Simulation summary

crystal	symmetry	case	method	result
Zn6S4SeTe	P3m1	Au substituting for Zn (site 3 of 6), 1 in 18	PBEsol	lattice constant a 3.886 Å; lattice constant c 19.45 Å; mean distance from the doped site to its 4 nearest neighbours 2.547 Å; change in volume per atom 0.325 %
Au2InSn	Pmn21	-	PBEsol	lattice constant a 4.066 Å; lattice constant b 7.576 Å; lattice constant c 5.520 Å; density 12.26 g/cm³; mean distance to the nearest neighbour 2.771 Å; shortest distance between two atoms 2.766 Å